Computed values

ωB97M-V//r²SCAN+rVV10 gives the reaction O-GaMe2* → O-Ga(CH2)* + CH4 (hydrogen transfer between ligands; following O-H* + GaMe3 → O-GaMe2* + CH4; the grafted Ga is bonded to one O and one OH of the surface) on hydroxylated α-cristobalite SiO2(101) with 4.9 single silanols per nm² (surface cell area 1.63 nm²) (remark: not checked against measurements; a lower path may exist) a reaction barrier of 3.99 eV. r²SCAN+rVV10 gives the reaction F* + H* → HF(g) (recombinative desorption) at the two atoms of one dimer (Si-F and Si-H) on otherwise H-passivated Si(001)-(2 × 1) surface (2.36 nm² surface cell) (remark: this method missed its lab check on barriers; the saddle may be that of another motion) an energy barrier of 2.95 eV, a ΔE‡_rev (adsorbed products → TS) of 0.01 eV and an overall activation energy (maximum energy increase from any state to any later state, including desorption) of 3.26 eV.